DFT results

Q: What does r2SCAN+rVV10 give for monoclinic AgBr4K (C2/c, no. 15)?
A: The mean electron mass is 4.80 m_e.

Task: estimate the r2SCAN+rVV10 shifted to the HSE06 gap result for monoclinic I4KP (C2, no. 5).
Answer: refractive index at long wavelengths 2.33, electronic permittivity 5.41, refractive index at 589 nm 2.64, birefringence at long wavelengths 0.519, birefringence at 589 nm 0.908 and onset of direct absorption at 1 per μm 2.61 eV